Compound	Case	Theory	Remark	Electronic dielectric constant in the basal plane	ε_∞,∥
wurtzite Al0.75Sc0.25N containing 8.33 at.% lanthanum relative to total cations	(0001) growth plane, +3% biaxial strain, disorder represented by a single quasi-random Al32Sc12La4N48 supercell	DFT (PBEsol)	the same calculation in r2SCAN+rVV10 missed its lab check	5.83	6.09
wurtzite Al0.67Sc0.33N containing 16.7 at.% lanthanum relative to total cations	(0001) growth plane, -3% biaxial strain, disorder represented by a single quasi-random Al24Sc16La8N48 supercell	DFT-LDA	the same calculation in r2SCAN+rVV10 missed its lab check	6.46	6.57
hexagonal wurtzite AlN with a cation-site Ti fraction of 2.08% and an anion-site C fraction of 2.08%	relaxed lattice parameters and positions (zero stress), one Al47TiCN47 SQS, no configurational averaging	r2SCAN+rVV10	this method missed its lab check	4.29	4.57
wurtzite GaN with 4.17% Li and 8.33% Hf on the cation sublattice	relaxed lattice parameters and positions (zero stress), one Ga42Hf4Li2N48 SQS, no configurational averaging	r2SCAN+rVV10	this method missed its lab check	5.54	5.72
Ge-doped wurtzite Al0.67Sc0.33N with Ge on 6.25% of cation sites and charge-compensating vacancies on 2.08% of cation sites	relaxed lattice parameters and positions (zero stress), one Al28Sc16Ge3N48 SQS, no configurational averaging	DFT (PBEsol)	the same calculation in r2SCAN+rVV10 missed its lab check	5.51	5.79
wurtzite ZnO alloyed with Mg at 25% of cation sites, where Mg-containing and Mg-free basal cation planes alternate	relaxed lattice, Zn36Mg12O48 simulation cell	DFT (PBEsol)	the same calculation in r2SCAN+rVV10 missed its lab check	4.36	4.39
wurtzite AlN with Y on 33.3% of the cation sites	(0001) film at -3% biaxial strain, one quasi-random Al32Y16N48 cell	r2SCAN+rVV10	this method missed its lab check	5.22	5.28
wurtzite AlN with Ca on 8.33% of the cation sites and Hf on 8.33% of the cation sites	stress-free, one quasi-random Al40Ca4Hf4N48 cell	r2SCAN meta-GGA	the same calculation in r2SCAN+rVV10 missed its lab check	4.58	4.81
wurtzite GaN with Mg on 16.7% of the cation sites and Ti on 16.7% of the cation sites	(0001) film at 0% biaxial strain, one quasi-random Ga32Mg8Ti8N48 cell	DFT-LDA	the same calculation in r2SCAN+rVV10 missed its lab check	6.22	6.50
Si-doped wurtzite AlN with Si on 18.8% of cation sites and charge-compensating vacancies on 6.25% of cation sites	relaxed lattice parameters and positions (zero stress), one Al36Si9N48 SQS, no configurational averaging	HSE06 hybrid DFT	the same calculation in r2SCAN+rVV10 missed its lab check	4.11	4.27
wurtzite Al0.75Sc0.25N with Zn on 8.33% of the cation sites and Zr on 8.33% of the cation sites	stress-free, one quasi-random Al28Sc12Zr4Zn4N48 cell	HSE06 hybrid DFT	the same calculation in r2SCAN+rVV10 missed its lab check	4.98	5.23
hexagonal wurtzite Al0.75Sc0.25N with a cation-site Be fraction of 4.17% and an anion-site O fraction of 4.17%	relaxed lattice parameters and positions (zero stress), one Al34Sc12Be2N46O2 SQS, no configurational averaging	DFT-LDA	the same calculation in r2SCAN+rVV10 missed its lab check	5.06	5.34
wurtzite AlN with 16.7% Ca and 16.7% Si on the cation sublattice	(0001) growth plane, 0% biaxial strain, disorder represented by a single quasi-random Al32Ca8Si8N48 supercell	DFT-LDA	the same calculation in r2SCAN+rVV10 missed its lab check	4.82	4.95
wurtzite AlN with 16.7% Zn and 16.7% Hf on the cation sublattice	(0001) growth plane, +3% biaxial strain, disorder represented by a single quasi-random Al32Zn8Hf8N48 supercell	r2SCAN+rVV10	this method missed its lab check	5.12	5.35
wurtzite AlN with 16.7% Ca and 16.7% Ti on the cation sublattice	(0001) growth plane, -2% biaxial strain, disorder represented by a single quasi-random Al32Ca8Ti8N48 supercell	DFT (PBEsol)	the same calculation in r2SCAN+rVV10 missed its lab check	5.65	5.88
wurtzite AlN with 25% Be and 25% Ti on the cation sublattice	relaxed lattice parameters and positions (zero stress), one Al24Be12Ti12N48 SQS, no configurational averaging	r2SCAN meta-GGA	the same calculation in r2SCAN+rVV10 missed its lab check	5.51	5.87